Computed values

WSTe in Imm2, sheet, 2 layers
functional: rVV10
electron effective mass: 0.47 m_0

MgPbSSe in P-6m2
functional: DFT-LDA
directionally averaged hole effective mass (harmonic mean): 0.288 m_0

Pd3V2S8 in P-3m1, sheet, 3 layers
functional: HSE06+D3
mean nearest-neighbour distance: 2.160 Å
thickness between the outermost atoms: 21.67 Å
average layer-to-layer distance: 6.848 Å

cubic Ca₈PN₄ in F4̄3m, #216, (001) facet, d_slab = 10.5 Å
functional: r²SCAN
remark: doubtful: it includes the strain energy of another functional's geometry
γ_surf: 0.49 J/m2

Pd2NiAu3Sn6 in C2/m
functional: MACE-MPA-0 (machine-learned potential)
volume: 21.6 Å³/atom

KAlTi2O6 in C2/c, (110) surface, 13.5 Å film
functional: r²SCAN
electron affinity (EA): 2.01 eV

rhombohedral Ti₂Ni₃Cu₃ in R32, #155
functional: GGA-PBEsol
C33: 266.9 GPa
C44: 67.60 GPa
Poisson's ratio (Voigt–Reuss–Hill average): 0.355
polycrystalline longitudinal sound velocity: 5.716 km s⁻¹
isotropic aggregate VS: 2.713 km s⁻¹
elastic Debye temperature θD: 396.5 K

tetragonal Ca₂CoMoO₆ in I4/m, #87
functional: r²SCAN
remark: doubtful: two programs disagree under PBEsol
spin polarisation near the Fermi level: -95.14 %